Computed values

A Ga atom (neighbours O at 1.83, 1.85 and 1.93 Å; H at 1.57 Å; nearest metal Ga at 2.99 Å; 1.57 Å from the defect) at an O vacancy holding two H (charge 0; as two H on metals; the missing O was bonded to 2 Ga and 1 Zn; nearest metals Zn at 1.7 Å, Ga at 2.0 Å, Ga at 2.7 Å, Zn at 2.8 Å and Zn at 3.5 Å) in low-density a-InGaZnO4 (ρ = 5.24 g/cm³) was studied in HSE06 ΔSCF on r²SCAN geometries (remark: not checked against measurements; a learned potential made the glass; includes a lasting rearrangement of the glass), where its core-electron binding energy shift ΔCEBE of Ga 2p from the Ga mean in the defect-free film equals 0.24 eV.